Calculated properties

According to DFT-LDA, triclinic C12H4F4Cl2O2 [P-1] has a computed band gap of 1.2 eV.

According to r2SCAN+SOC, orthorhombic ZrCoSi [Pnma] (+3% biaxial strain in (100), no Poisson relaxation) has a computed band gap of 0.0 eV.

At the HSE06 hybrid DFT level, monoclinic Hf2ZrVSe8 [C2/m] shows a maximum site-projected spin moment of 1.762 μB.

At the revTPSS level, monoclinic ZrVSi2O7 [C2] (spin-unpolarized) (remark: doubtful: it includes the strain energy of another functional's geometry) shows a total energy referenced to the ferromagnetically initialised calculation of 1307 meV per V atom.

At the SG4 level, tetragonal Ca2Au5Al2 [P4/mmm] ((100) in-plane biaxial strain of +0.5%) (remark: doubtful) shows an electronic DOS in a window of about ±0.2 eV centered on the Fermi energy of 0.408 states/eV per atom.

At the r2SCAN meta-GGA level, NiAs-type TiS shows a θ_D from the mean sound velocity of 605.1 K.

According to optPBE-vdW, Zr3PO [R3] (R3 order with 62% unlike pairs) (remark: doubtful: it includes the strain energy of another functional's geometry) has an energy relative to the R-3 ordering with 25% unlike pairs of 34.10 meV/atom.

At the GGA-PBEsol level, tetragonal CaFeIrGe2 [I-4m2] shows a volume per atom of 17 Å3/atom.